Formula  Space group  Theory  Remark  Result
Hg4S3Te  Amm2  BEEF-vdW  -  calculated bandgap 0.0 eV
Sn2CdPbSe4  Pmmm  MACE-MPA-0 (machine-learned potential)  without LO-TO splitting  highest-frequency Γ mode without LO–TO splitting 142 cm-1